Calculated properties

triclinic C16H28CuN4O14 in P-1 by r2SCAN+rVV10 => effective density of states for holes at T = 300 K 4e+20 per cm³, separation of the two highest valence bands in the VBM spin channel 0.55 eV, energy separation between the spin-up and spin-down valence-band maxima 0.22 eV
monoclinic VTiO4 in C2/m by r2SCAN+U => effective density of states for holes at T = 300 K 3.4e+20 per cm³, separation of the two highest valence bands in the VBM spin channel 0.03 eV, energy separation between the spin-up and spin-down valence-band maxima 2.05 eV